Computed values

Compound, Case, Method, Remark, "Zr 3d5/2 core-level binding energy (CLBE, from the surface's pre-adsorption vacuum level, aligned to one measured peak) [eV]"
hydroxylated m-ZrO2(-111) at a bridging OH coverage of 4.5 nm⁻², "surface Zr atom (bonded to 6 O, and to O of the adsorbate; 1.7 Å below the adsorbate-free surface's top heavy atom) beside intact adsorbed acetone, coverage = 0.75/nm2", HSE06 ΔSCF on r2SCAN+rVV10 geometries, "its lab check passed, but had no case like this; its calibration, in a metal, may not carry over; a bond of the surface opens; less sure for a transition metal in a compound", 186.00
hydroxylated β-Ga2O3(010) surface with 5.8 terminal and 5.8 bridging OH groups per nm², "Zr atom (in C6H18N3Zr; bonded to 3 N, and to 4 O of the surface) of the adsorbed product of the step O-H* + Zr(NMe2)4 → O-Zr(NMe2)3* + HNMe2, coverage = 0.73/nm2", PBEsol ΔSCF on r2SCAN+rVV10 geometries, "its lab check passed, but had no case like this; its calibration, in a metal, may not carry over; the product may have lower forms; less sure for a transition metal in a compound", 185.27